{"formula": "ordered W0.5Mo0.5S2", "case": "2D slab, in-plane εxx = εyy = +2%", "xc": "HSE06@PBE", "conduction band minimum below the vacuum level [eV]": 4.07}
{"formula": "GeSb2Se4", "case": "sheet", "xc": "optB86b-vdW", "remark": "doubtful", "conduction band minimum below the vacuum level [eV]": 4.93}
{"formula": "gallium telluride", "case": "2D slab", "xc": "HSE06@PBE", "conduction band minimum below the vacuum level [eV]": 3.52}
{"formula": "ordered ZrSe1.5S0.5", "case": "2D slab", "xc": "LDA", "conduction band minimum below the vacuum level [eV]": 5.46}
{"formula": "NiAsS3", "case": "2D slab", "xc": "PBE", "conduction band minimum below the vacuum level [eV]": 5.00}
{"formula": "GaAsSe2Te", "case": "2D slab, lattice fixed to that of ScAsSe2Te", "xc": "PBEsol", "remark": "doubtful", "conduction band minimum below the vacuum level [eV]": 5.35}
{"formula": "ordered Sn3Mg0.5Zn0.5O4", "case": "2D slab, in-plane εxx = εyy = +4%", "xc": "HSE06", "remark": "doubtful", "conduction band minimum below the vacuum level [eV]": 2.00}
{"formula": "SnSSe", "case": "2D slab, in-plane εxx = εyy = -1.2%", "xc": "rev-vdW-DF2", "remark": "doubtful", "conduction band minimum below the vacuum level [eV]": 5.25}
{"formula": "Mn2PSbS6", "case": "2D slab, lattice fixed to that of Mn2PAsS6", "xc": "PBE", "remark": "doubtful", "conduction band minimum below the vacuum level [eV]": 4.76}
{"formula": "bismuth sulfide", "case": "2D slab", "xc": "rSCAN", "conduction band minimum below the vacuum level [eV]": 5.33}
{"formula": "tin monoxide", "case": "2D slab, +2% uniaxial strain along the shortest lattice vector", "xc": "PBEsol", "conduction band minimum below the vacuum level [eV]": 2.53}
{"formula": "sodium tetraiodoindate", "case": "2D slab", "xc": "PBE0@PBE", "conduction band minimum below the vacuum level [eV]": 4.19}
{"formula": "In2GaSe2S", "case": "2D slab, +1.5% uniaxial strain along the shortest lattice vector", "xc": "HSE06@PBE", "conduction band minimum below the vacuum level [eV]": 4.16}
{"formula": "LaOBiS2", "case": "sheet, +0.8% biaxial strain in its plane", "xc": "PBE", "conduction band minimum below the vacuum level [eV]": 4.39}
{"formula": "SrBi2Se4", "case": "2D slab", "xc": "PBEsol", "conduction band minimum below the vacuum level [eV]": 5.01}
{"formula": "ordered W0.75Mo0.25S1.75Te0.25", "case": "2D slab", "xc": "PW91", "remark": "doubtful", "conduction band minimum below the vacuum level [eV]": 3.76}